{"compound": "monoclinic NbSn2", "space_group": "C2/m", "system": "no spin", "method": "DFT-r2SCAN", "heat of formation [eV/atom]": -0.1}
{"compound": "orthorhombic MnAl3Ge", "space_group": "Cmcm", "method": "DFT-r2SCAN", "heat of formation [eV/atom]": -0.1}